compound & symmetry & system & theory & remark & density of states within about 0.2 eV of the Fermi level [states/eV per atom] \\
\hline
La$_3$SrZn$_2$ & P4/mmm, tetragonal & - & HSEsol & - & 1.013 \\
Al$_3$Ge$_2$La$_3$Rh & P$\bar{6}$2m, hexagonal & (10$\bar{1}$0) surface plane, 6.2-Å-thick slab & r2SCAN & doubtful & 0.590 \\
Mo$_3$Si$_4$Ti$_2$ & P2$_1$/c, monoclinic & (100) surface plane, 12.3-Å-thick slab & HSE06 & - & 0.488 \\
AuIr$_2$Zn$_3$ & P4/mmm, tetragonal & (110) surface plane, 4.4-Å-thick slab & HSE06 & - & 0.599 \\
CN$_3$Zr$_4$ & P4/mmm, tetragonal & (110) surface plane, 4.6-Å-thick slab & LDA & - & 0.472 \\
Ca$_2$Pd$_3$Sc & P4/mmm, tetragonal & (101) surface plane, 9.6-Å-thick slab & BEEF-vdW & - & 0.614 \\
AuZr & P4/mmm, tetragonal & (101) surface plane, 9.8-Å-thick slab & SCAN+rVV10 & - & 1.126 \\
CuPdV$_3$ & I4mm, tetragonal & (110) surface plane, 8.5-Å-thick slab & r2SCAN & - & 0.944 \\
Pt2Zn4AlSi & P-6m2 & (11-20) surface, 10.4 Å film & EV93 & - & 0.261 \\
AuMg$_2$Sn & P4/mmm, tetragonal & (110) surface plane, 11.5-Å-thick slab & MS-B86bl & doubtful & 0.407 \\
In$_2$OSc$_4$ & I4/mmm, tetragonal & (001) surface plane, 7.5-Å-thick slab & vdW-DF & - & 0.607 \\
Ge$_4$Pt$_2$Rh & C2/m, monoclinic & (010) surface plane, 8.4-Å-thick slab & PBEsol & - & 0.414 \\
GeZr$_2$ & - & (100)-oriented film, with a thickness of about 10 Å & LDA & - & 1.130 \\
B$_2$LaRu$_2$ & Fddd, orthorhombic & - & vdW-DF2 & - & 0.435 \\
Ca$_4$LaSr$_2$ & P3m1, trigonal & (11$\bar{2}$0) surface plane, 9.7-Å-thick slab & WC & - & 1.219 \\
CuHfSi$_2$ & - & (100)-oriented film, ~7 Å thick, outermost Cu replaced by Au & PBEsol & - & 0.544 \\